With r2SCAN, we obtain for a single silicon vacancy near the boundary between SiO₂ and (110) Si₀.₇₅Ge₀.₂₅ epitaxially strained to Si (z = 6.5 Å into Si₀.₇₅Ge₀.₂₅, with z = 0 at interface 2, site surrounded by 2 Ge and 2 Si nearest neighbours) (remark: one site in one model; the same calculation in HSE06 missed its lab check) a transition level above valence band of Si0.75Ge0.25 (0/-1) of 0.35 eV.